Calculated properties

(111) crystal plane of beta-phase PbF2, as a surface, ligand transfer F* + Si(CH3)4 → CH3* + SiF(CH3)3, which hands CH3 to a top Pb atom (originally bonded to 7 F), 1.35 nm² cell
functional: r2SCAN+rVV10
q_Bader(Pb, reacting atom) at the TS: 1.53 e
q_Bader(F, reacting atom) at the TS: -0.91 e
q_Bader(Si, reacting atom) at the TS: 2.96 e
q_Bader(C, reacting atom) at the TS: -0.52 e